Calculated properties

| Crystal | Symmetry | Theory | Result |
|---|---|---|---|
| SrLaZnRuO6 | Pc, monoclinic | r²SCAN shifted to the HSE06 gap | refractive index at 589 nm (at 54° from c) 2.48; refractive index at 589 nm (at 19° from a) 2.50; refractive index at 589 nm (along b) 2.51 |
| Zr2IrGa8 | P4/mmm, tetragonal | r2SCAN meta-GGA | electrons per atom (filled shells, Zr 4d) 3.3; band centre from the Fermi level (filled shells, Zr 4d) -2.91 eV; electrons per atom (filled shells, Ir 5d) 8.1; band centre from the Fermi level (filled shells, Ir 5d) -3.72 eV; electrons per atom (filled shells, Ga 4s) 1.1; band centre from the Fermi level (filled shells, Ga 4s) -7.00 eV |
| Yb2V2O7 | Fd-3m | r²SCAN+U | mean Bader basin volume (Yb) 11.9 Å³; mean Bader basin volume (V) 6.9 Å³; mean Bader basin volume (O) 12.1 Å³ |
| Sc2HfPd3 | Cmmm, orthorhombic | r2SCAN meta-GGA | unscreened plasma energy of free electrons 5.44 eV; least unscreened plasma energy over polarisations 4.74 eV; lowest plasmon 11.34 eV; plasmonic quality −ε1/ε2 at 633 nm 0.76; sunlight absorbed by an opaque piece 40 %; daylight through a 10 nm film 56 % |
| BaAg2SnAs | I4mm, tetragonal | r²SCAN+rVV10 | field gradient Vzz (Sn) 11.8 ×10²¹ V/m²; field gradient's asymmetry (Sn) 0.00; field gradient Vzz (As) 13.6 ×10²¹ V/m²; field gradient's asymmetry (As) 0.00; quadrupole coupling size (As) 102 MHz; highest NQR line (As) 51.0 MHz |
| Mg2Rh5B2P | P4/mbm, tetragonal | r2SCAN meta-GGA | elastic constant (C11) 323 GPa; elastic constant (C12) 162 GPa; elastic constant (C13) 148 GPa; elastic constant (C33) 336 GPa; elastic constant (C44) 56.5 GPa; elastic constant (C66) 101 GPa |
| BaAu2GaSn | I-4m2, tetragonal | r2SCAN meta-GGA | interband ε2 (0.5 eV) 50; interband ε2 (0.75 eV) 31; interband ε2 (1 eV) 27; interband ε2 (1.25 eV) 27; interband ε2 (1.5 eV) 18; interband ε2 (2 eV) 17 |
| wolframite-type ScTaO4 | - | r²SCAN shifted to the HSE06 gap | onset of direct absorption at 1 per μm 5.90 eV; calculated onset above band gap 0.06 eV; onset of direct absorption at 10 per μm 6.12 eV; direct absorption at 589 nm 0.00 per μm; efficiency of an ideal solar cell 0.5 μm thick by direct absorption 0.0 % |
| Mg3Rh3Zn | Cmmm, orthorhombic | r2SCAN meta-GGA | volume 16 Å³/atom |
| Tl2SrPuCl8 | P2/m | r²SCAN+rVV10 | formation energy -2.0 eV/atom |
| RaMnOsO6 | C2 | r²SCAN+U | volume 15 Å³/atom |
| Ba2Cu2Ga | Immm, orthorhombic | r2SCAN meta-GGA | mean Bader charge (Ba) 1.08 e; mean Bader charge (Cu) -0.76 e; mean Bader charge (Ga) -0.65 e |